Simulation summary

A surface Mo atom (bonded to 2 O and 10 Mo, and to C of the adsorbate; 1.1 Å below the adsorbate-free surface's top heavy atom) beside intact adsorbed RuCpEt(CO)2 on half-monolayer (2×1) phase of O in triply coordinated sites on Mo(110) (coverage 0.89 per nm²) was studied in r²SCAN ΔSCF on r²SCAN+rVV10 geometries (remark: its lab check passed, but had no case like this), where its EB(Mo 3d5/2) (EF = 0, calibrated to one experimental line) equals 228.29 eV, its molybdenum 3d5/2 core-electron binding energy shift (ΔCEBE) from the same level in the substrate equals 0.40 eV, its Mo 3d5/2 initial-state shift vs. the substrate line equals 0.47 eV and its final-state (screening) contribution to the Mo 3d5/2 binding energy shift from the substrate line equals -0.07 eV.